AlYSr$_{2}$Te$_{5}$ in #36, vacant strontium site, site 4a at 0 0.12 0, in the growth that favours it most | r²SCAN+rVV10 with HSE06 band edges (remark: further charges may be stable) | formation energy with Fermi level at valence band top (charge +2) 1.57 eV | formation energy with Fermi level at valence band top (charge 0) 1.92 eV | formation energy with Fermi level at valence band top (charge -1) 2.16 eV | formation energy with Fermi level at valence band top (charge -2) 2.79 eV